First-principles data

We ran r2SCAN+SOC on the neutral Nb vacancy (VNb) (site 3 of 7) in Nb13W3 intermetallic in No. 38 (Nb-rich case, periodic cell with 32 atoms) (remark: doubtful: it includes the strain energy of another functional's geometry) and found that its ΔEf is 3.3 eV.